crystal & case & theory & remark & nuclear quadrupole coupling constant C_Q of ¹⁷O [MHz] & quadrupolar asymmetry \\
\hline
amorphous InGaZnO4 (cooled at 270 K/ps) & O atom (neighbours Ga at 1.82 Å (which has 3 O), Ga at 1.82 Å (5 O), In at 2.54 Å (6 O); 2.67 Å from the defect) at an O vacancy holding one H (charge -1; as H on metal; the missing O was bonded to 1 In and 2 Ga; nearest metals Ga at 1.7 Å, Ga at 1.8 Å, In at 2.5 Å, Ga at 3.4 Å and Zn at 3.4 Å) & LAK on r²SCAN geometries & such values missed their lab check; a learned potential made the glass; metals trap two of the electrons, and in HSE06 such forms are almost never as stable as charge +1; includes a lasting rearrangement of the glass; the sign means little, as η is near 1 & 3.74 & 0.97 \\